DFT results

RPBE//rev-vdW-DF2 gives the reaction Hf(NH)F3* → HfNF3* + H* on Hf/N-terminated HfN(100) (remark: the barrier may be too low, as DFT didn't follow the whole path) an activation barrier from the adsorbed reactant of 1.25 eV. PBE0-D3(BJ)//ωB97X-D3(BJ) predicts that the reactant complex of the gas-phase ligand exchange InF3 + BBr3 → InBrF2 + BBr2F (singlet) (remark: not checked against measurements) has an enthalpy at 298 K relative to the separated reactants of -44.1 kJ/mol. PBEsol at r2SCAN's lattice predicts that a B–P defect pair (BSi–PSi) in β-trisilicon tetranitride (charge +1, C1 symmetry, local vibrational mode: the 2nd highest of 2 found about its light atoms, in a phonon gap) (remark: its lab check passed, but had no case like this; the defect has a further local mode, which wasn't calculated; may lie within the host's longitudinal optical band) has a harmonic wavenumber (84-site cell, one k-point) of 767 cm-1. r2SCAN with half a core hole predicts that an O atom (neighbours Ga at 1.83 Å (which has 4 O), Ga at 1.87 Å (4 O), Zn at 2.03 Å (4 O)) in a-Ga-Zn-O (cation ratio Ga:Zn = 1:2) (quenched, defect-free, sample ID 6, 1 eV broadening applied, energy calibrant: measured ZnO peak) (remark: such values missed their lab check; a learned potential made the glass) has an onset of the O K-edge absorption (where the cross-section reaches 0.25 Mb) of 532.81 eV, a centroid of the O K-edge absorption (over 528 to 548 eV) of 538.87 eV, a peak energy of the O K-edge absorption (1st of 2 peaks) of 535.8 eV and a peak energy of the O K-edge absorption (2nd of 2 peaks) of 543.7 eV.